Simulation summary

| compound | space group | method | remark | formation enthalpy [eV per atom] |
|---|---|---|---|---|
| ZrWS3Se | P3m1 | HSE06 | doubtful: it includes the strain energy of another functional's geometry | -0.99 |